DFT results

| Crystal | Symmetry | Case | Theory | Remark | Result | measured |
|---|---|---|---|---|---|---|
| Ag2 O4 U1 | #65 | - | SevenNet-l3i5 (machine-learned potential) | - | formation energy per atom -1.7 eV per atom | - |
| Mg2 Pb1 Te5 Zn2 | #160 | - | vdW-DF-C09 | doubtful: it includes the strain energy of another functional's geometry | formation energy per atom -0.4 eV per atom | - |
| Co2 Pd1 Si3 Ti3 | #38 | - | DFT-r2SCAN | - | mean density of states in a window of roughly ±0.2 eV centred on EF 0.715 states/eV per atom | - |
| Bi2 O6 Sr1 | #162 | - | DFT-HSE06 | - | computed bandgap energy 2.7 eV | optical gap 2.0 eV (diffuse reflectance) |
| ordered Mg₀.₇₅Hg₀.₂₅Se | #25 | - | DFT-PBEsol | - | elastic-constant Debye temperature TD 200.9 K | - |
| S4 Te2 Zr3 | #12 | - | EV93 | - | mean density of states in a window of roughly ±0.2 eV centred on EF 0.149 states/eV per atom | - |
| ordered Cs₀.₅Rb₀.₅H | #123 | - | DFT-PBEsol | - | bulk modulus 15 GPa | - |
| Cu1 Ga1 Mg1 Te3 | #8 | using the MgCuInTe₃ cell parameters | DFT-HSE06 | - | computed lowest direct bandgap 1.048 eV; Voigt–Reuss–Hill shear modulus 19.40 GPa; polycrystalline Young's modulus (Hill) 48.53 GPa; Poisson's ratio (Voigt–Reuss–Hill average) 0.251; speed of sound (longitudinal, polycrystalline) 3.516 km s⁻¹; isotropic aggregate VS 2.028 km s⁻¹ | - |